With HSE06 ΔSCF on r²SCAN geometries, we obtain for a Zn atom (with a share of the trapped electrons; neighbours O at 1.88, 2.14 and 2.14 Å; nearest metal In at 2.60 Å; 3.89 Å from the defect) at an O vacancy holding one H (charge -1; as H on metal; the missing O was bonded to 1 In and 2 Ga; nearest metals Ga at 1.6 Å, In at 2.3 Å, Ga at 2.6 Å, Zn at 3.5 Å and Ga at 3.5 Å) in amorphous InGaZnO4 of low density (5.53 g/cm³) (remark: not checked against measurements; a learned potential made the glass; metals trap two of the electrons, and in HSE06 such forms are almost never as stable as charge +1; includes a lasting rearrangement of the glass; without the cell's charged background, about 0.2 eV higher per unit of positive charge) a Zn 2p binding energy relative to the average for zinc in the defect-free film of -0.01 eV.